Compound; Theory; Remark; Ea relative to separately adsorbed reactants [eV]
reaction NH* + O* → OH* + N* on N-terminated ε-TaN(10-11); RPBE//rev-vdW-DF2; a much lower path may exist; 2.14